Calculated properties

Q: What does DFT-LDA give for a parallel bilayer of CdI2-type ZnCl2 on GaS in AbbA CaB stacking (stacking notation starts at the bottom, capitals mark anions, common in-plane lattice imposed on the layers) (remark: not checked against measurements)?
A: The ΔE_stack (reference: AbbA BcA) is 1.82 meV per unit cell, the interlayer spacing d (between the facing atomic planes) is 3.020 Å, the out-of-plane potential difference (top minus bottom, in vacuum) is 108.5 mV, the interlayer shear frequency ωS in the rigid-layer model is 16.4 cm⁻¹ and the wavenumber of the rigid-layer breathing mode is 32.0 cm⁻¹.

Q: What does r2SCAN+rVV10 give for a parallel bilayer of CdCl2 on GaSe with its upper layer shifted 7/12 of the cell's long diagonal from AbbA AbC stacking (letters read from the bottom, capitals for anions, all layers strained to one lattice, AbbA BcA stacking at 1/3) (remark: not checked against measurements)?
A: The ΔE_stack (reference: AbbA BcA) is 6.72 meV per unit cell, the interlayer spacing d (between the facing atomic planes) is 3.230 Å and the out-of-plane potential difference (top minus bottom, in vacuum) is 48.7 mV.

Q: What does rev-vdW-DF2 give for a bilayer of SnSSe (Se-Sn-S from the bottom) on GaSe in AbbA AbC stacking (stacking notation starts at the bottom, capitals mark anions, common in-plane lattice imposed on the layers) (remark: not checked against measurements; sensitive to the choice of valence shells)?
A: The ΔE_stack (reference: AbbA BcA) is 71.47 meV per unit cell and the interlayer spacing d (between the facing atomic planes) is 3.806 Å.